DFT results

BrCl in Cmcm / HSE06+D3(BJ) (remark: doubtful: it relaxed to a cell whose proportions differ from the given one's by over 8%) / computed band gap: 3.08 eV
delta-SnAu in P63/mmc, +1.2% biaxial strain in the (0001) plane / DFT-HSE06 / computed band gap: 0.00 eV [observed: unstrained SnAu (B8_1, P63/mmc): band gap 0 eV (a metal, no gap)]